{"formula": "Ti5Sn2", "sg": "R-3m", "xc": "r2SCAN", "E_form [eV/atom]": -0.3}
{"formula": "cubic PbHfO3", "sg": "No. 221", "xc": "r2SCAN", "E_form [eV/atom]": -2.7}
{"formula": "face-centered cubic Co", "xc": "r2SCAN", "E_form [eV/atom]": 0.0, "measured": "formation enthalpy 0.11 kcal/mol (β, fcc, 298 K, relative to α hexagonal Co)"}
{"formula": "rhombohedral MnCo2Al4", "sg": "No. 166", "xc": "r2SCAN", "E_form [eV/atom]": -0.4}